First-principles data

Calculations on the SiHCl3* → SiCl3* + H* step on Si-terminated TaSi2(10-12) at a CH3O precoverage of 7.9 nm⁻² (1.53 nm² cell) with r2SCAN+rVV10//rev-vdW-DF2 (remark: the same calculation in rev-vdW-DF2 missed its lab check on clean surfaces' barriers; the surface itself rearranges; the layer rearranges into a lower form than its reference; an adsorbed state may be short-lived; the layer has a lower arrangement that the search missed; counts from the reactant's rearranged layer; the search may have missed a lower arrangement of the layer; may include a further rebuilding of the surface; the barrier may be too low, as DFT didn't follow the whole path) yield a reaction barrier measured from the adsorbed reactant of 0.68 eV.
With r2SCAN+rVV10//rev-vdW-DF2, we obtain for the dissociation of adsorbed SiCl2N(CH3)2 into adsorbed N(CH3)2 and SiCl2 on Ni/Si-terminated NiSi(010) (lattice parameters b < a < c) (remark: the same calculation in rev-vdW-DF2 missed its lab check) a reaction barrier measured from the adsorbed reactant of 0.47 eV.
With RPBE//rev-vdW-DF2, we obtain for the reaction Ru(C6H6)(chd)* → Ru(chd)* + C6H6* on Al-terminated RuAl(100) precovered with 22.3 Ru per nm² (1.61 nm² cell, chd: 1,3-cyclohexadiene) (remark: the surface itself rearranges; an adsorbate's ring lies on the surface, and has nearly left its metal; it may split as it lands; the saddle has no imaginary mode on a rigid slab; the program warned about an electronic state; the search may have missed a lower arrangement of the layer; an earlier saddle may be higher) a reaction barrier measured from the adsorbed reactant of 0.07 eV.
Calculations on the reaction Si2Cl6* → 2 SiCl3* on Si-terminated C54-TiSi2(111) precovered with 5.1 I per nm² (1.36 nm² cell) with RPBE//rev-vdW-DF2 (remark: the surface itself rearranges; the barrier may be too low, as DFT didn't follow the whole path; the reactant is unbound in this method, so this means little) yield a reaction barrier measured from the adsorbed reactant of 3.44 eV.
With rev-vdW-DF2, we obtain for the dissociation of adsorbed N2O into N2* and O* on Ru(0001) bearing 2.9 trimethylenemethane per nm² (1.02 nm² cell, tmm: trimethylenemethane) (remark: this method missed its lab check on clean surfaces' barriers; the saddle has no imaginary mode on a rigid slab; the saddle is mainly another motion than the bond's breaking) a reaction barrier measured from the adsorbed reactant of 0.27 eV, a reverse activation barrier from the separately adsorbed products of 2.79 eV, a transition-state energy relative to the gas-phase reactant of -0.81 eV and an E_TS(covered) − E_TS(clean), both relative to the gas phase of 0.40 eV.
Calculations on Mo(C6H6)(CO)3* dissociation into Mo(CO)3* and C6H6* on H-precovered Mo(110) (11.4 H/nm²) (1.75 nm² cell) with r2SCAN+rVV10//rev-vdW-DF2 (remark: the same calculation in rev-vdW-DF2 missed its lab check on clean surfaces' barriers; the surface itself rearranges; only an estimate, as no saddle converged) yield a reaction barrier measured from the adsorbed reactant of 4.58 eV and a transition-state energy relative to the gas-phase reactant of -0.51 eV.
Calculations on CH3OH* → CH3* + OH* on the Al/Cu-terminated θ-CuAl2(101) surface with r2SCAN+rVV10//rev-vdW-DF2 (remark: the same calculation in rev-vdW-DF2 missed its lab check) yield a reaction barrier measured from the adsorbed reactant of 1.15 eV and a transition-state energy relative to the gas-phase reactant of 0.31 eV.
With rev-vdW-DF2, we obtain for the reaction TaI* → Ta* + I* on Al-terminated Al3Ta(110) precovered with 9.3 C per nm² (1.4 nm² cell) (remark: this method missed its lab check on clean surfaces' barriers; the surface itself rearranges; the layer rearranges into a lower form than its reference; the layer has a lower arrangement that the search missed; counts from the reactant's rearranged layer; the search may have missed a lower arrangement of the layer; may include a further rebuilding of the surface) a reaction barrier measured from the adsorbed reactant of 0.58 eV.
With RPBE//rev-vdW-DF2, we obtain for the reaction AlH2(Me-amd)* → AlH(Me-amd)* + H* on Al-terminated Ni2Al3(10-11) (Me-amd: N,N'-dimethylacetamidinate) a reaction barrier measured from the adsorbed reactant of 0.50 eV and a transition-state energy relative to the gas-phase reactant of -0.74 eV.
With r2SCAN+rVV10//rev-vdW-DF2, we obtain for the step SiH3N(CH3)2* → SiH2N(CH3)2* + H* on Si-precovered CsCl-type RuSi(110) (Ru/Si termination, 14.4 Si nm⁻²) (0.97 nm² cell) (remark: the same calculation in rev-vdW-DF2 missed its lab check on clean surfaces' barriers; the surface itself rearranges) a reaction barrier measured from the adsorbed reactant of 0.89 eV and a transition-state energy relative to the gas-phase reactant of 0.17 eV.
With r2SCAN+rVV10//rev-vdW-DF2, we obtain for the reaction HCOOH* → HCOO* + H* on Ir(111) precovered with 2.5 Me-amd per nm² (1.61 nm² cell, Me-amd: N,N'-dimethylacetamidinate) (remark: the same calculation in rev-vdW-DF2 missed its lab check on clean surfaces' barriers; the barrier may be too high, as the path starts above the reactants' lowest state) a reaction barrier measured from the adsorbed reactant of 0.28 eV and a reverse activation barrier from the separately adsorbed products of 1.06 eV.
With rev-vdW-DF2, we obtain for SiHCl3* → SiHCl2* + Cl* on Co/Si-terminated CoSi(100) with 3.4 preadsorbed CO per nm² (1.17 nm² cell) (remark: this method missed its lab check on clean surfaces' barriers; an adsorbed state may be short-lived; only an estimate, as no saddle converged) a reaction barrier measured from the adsorbed reactant of 0.31 eV.
Calculations on the surface reaction TiCl4_ad → TiCl3_ad + Cl_ad on Al-terminated Al3Ti(110) in the presence of 17.9 coadsorbed Ti per nm² (1.4 nm² cell) with RPBE//rev-vdW-DF2 (remark: the surface itself rearranges; the program warned about an electronic state; it may split as it lands) yield a reaction barrier measured from the adsorbed reactant of 0.01 eV.
With r2SCAN+rVV10//rev-vdW-DF2, we obtain for the reaction Ni(CH2CHCH2)(Cp)* → Ni(cyclo[CCHCHCHCH])(CH2CHCH2)* + H* on Ni-terminated δ-Ni2Si(100) (axes b < a < c) precovered with 22.9 Ni per nm² (1.05 nm² cell) (remark: the same calculation in rev-vdW-DF2 missed its lab check on clean surfaces' barriers; may include the slab's own magnetism; an adsorbate's ring lies on the surface, and has nearly left its metal; an adsorbed state may be short-lived; the program warned about an electronic state) a reaction barrier measured from the adsorbed reactant of 0.70 eV.
With rev-vdW-DF2, we obtain for the dissociation of adsorbed SiH3CH3 into adsorbed SiH2CH3 and H on F-covered, Si-terminated tetragonal WSi2(112) (16.9 F nm⁻²) (1.24 nm² cell) (remark: this method missed its lab check on clean surfaces' barriers; the surface itself rearranges; the layer rearranges into a lower form than its reference; the layer has a lower arrangement that the search missed; counts from the reactant's rearranged layer; the top may be too high, as its layer is in a higher form than the reactant's; may include a further rebuilding of the surface) a reaction barrier measured from the adsorbed reactant of 1.84 eV.
Calculations on the conversion of surface-bound SiI2N(C(CH3)(NCH(CH3)2))(CH(CH3)2) to surface-bound SiIN(C(CH3)(NCH(CH3)2))(CH(CH3)2) plus one iodine adatom on the cobalt/silicon-terminated (110) face of CoSi2 with r2SCAN+rVV10//rev-vdW-DF2 (remark: the same calculation in rev-vdW-DF2 missed its lab check; the saddle has no imaginary mode on a rigid slab) yield a reaction barrier measured from the adsorbed reactant of 0.14 eV.
Calculations on the reaction Pt(MeCp)(CH2)(CH3)2* → Pt(MeCp)(CH3)2* + CH2* on Si-terminated PtSi(011) (axes b < a < c) with r2SCAN+rVV10//rev-vdW-DF2 (remark: the same calculation in rev-vdW-DF2 missed its lab check) yield a reaction barrier measured from the adsorbed reactant of 0.67 eV.
Calculations on the dissociation of adsorbed SiHCl3 into adsorbed SiCl3 and adsorbed H on the Si-terminated (021) surface of ZrSi2 (c < a < b setting) with optB88-vdW//rev-vdW-DF2 (remark: the same calculation in rev-vdW-DF2 missed its lab check) yield a reaction barrier measured from the adsorbed reactant of 0.20 eV and a transition-state energy relative to the gas-phase reactant of -0.26 eV.
Calculations on the reaction Mo((CH3)3CN)2(N(CH3)2)2* → Mo((CH3)3CN)2(CH3NCH2)(N(CH3)2)* + H* on Si-terminated tetragonal MoSi2(112) precovered with 2.4 N(CH3)2 per nm² (1.65 nm² cell) with RPBE//rev-vdW-DF2 (remark: the reactant is unbound in this method, so this means little) yield a reaction barrier measured from the adsorbed reactant of 2.62 eV.
Calculations on the reaction AlCpI* → AlI* + (Cp)* on Al/Cu-terminated η2-CuAl(001) (axes b < c < a) with optB88-vdW//rev-vdW-DF2 (remark: the same calculation in rev-vdW-DF2 missed its lab check; an adsorbate has partly split; the saddle has no imaginary mode on a rigid slab) yield a reaction barrier measured from the adsorbed reactant of 0.10 eV.
Calculations on the dissociation of adsorbed CH3OH into adsorbed CH3O and H on the Si/Ti-terminated Ti5Si3(0001) surface with r2SCAN+rVV10//rev-vdW-DF2 (remark: the same calculation in rev-vdW-DF2 missed its lab check; run without spin, with rev-vdW-DF2's change with spin added; the program warned about an electronic state; the saddle is mainly another motion than the bond's breaking) yield a reaction barrier measured from the adsorbed reactant of 0.20 eV and a transition-state energy relative to the gas-phase reactant of -0.99 eV.
Calculations on the reaction Al(N(CH3)2)3* → Al(N(CH3)2)2* + N(CH3)2* on Al/Sc-terminated Al3Sc(111) precovered with 3.4 N(CH3)2 per nm² (2.03 nm² cell) with optB88-vdW//rev-vdW-DF2 (remark: the same calculation in rev-vdW-DF2 missed its lab check on clean surfaces' barriers; the layer rearranges into a higher form than its reference, and a lower one may exist) yield a reaction barrier measured from the adsorbed reactant of 0.58 eV.
Calculations on the reaction Rh(acac)(cod)* → Rh(acac)* + cod* on Rh(211) precovered with 5.6 Al per nm² (1.78 nm² cell, acac: acetylacetonate, cod: 1,5-cyclooctadiene) with rev-vdW-DF2 (remark: this method missed its lab check on clean surfaces' barriers; it may split as it lands) yield a reaction barrier measured from the adsorbed reactant of 0.90 eV.
Calculations on the dissociation of adsorbed Hf(NH2)Cl2 into adsorbed Hf(NH)Cl2 and H on the Hf/N-terminated HfN(100) surface with optB88-vdW//rev-vdW-DF2 (remark: the same calculation in rev-vdW-DF2 missed its lab check; the barrier may be too low, as DFT didn't follow the whole path) yield a reaction barrier measured from the adsorbed reactant of 0.66 eV.